Vanadium substituting for zirconium in cubic perovskite BaZrO3 was studied in r2SCAN with HSE06 band edges, where its (0/+) charge transition level above the VBM equals 2.56 eV, its (0/+) charge transition level below the CBM equals 2.13 eV, its (−/0) charge transition level above the VBM equals 3.07 eV, its (−/0) charge transition level below the CBM equals 1.62 eV, its (2−/−) charge transition level above the VBM equals 3.91 eV and its (2−/−) charge transition level below the CBM equals 0.78 eV.